DFT results

scalar-relativistic LDA run on an isolated pair of neutral Si and Zr atoms, lowest electronic state found, head-on collision, by centre-of-mass energy (remark: not checked against measurements) finished: distance of closest approach (at 1 eV) = 1.713 Å, distance of closest approach (at 3 eV) = 1.648 Å, distance of closest approach (at 10 eV) = 1.488 Å, distance of closest approach (at 30 eV) = 1.279 Å, distance of closest approach (at 100 eV) = 1.015 Å, distance of closest approach (at 300 eV) = 0.751 Å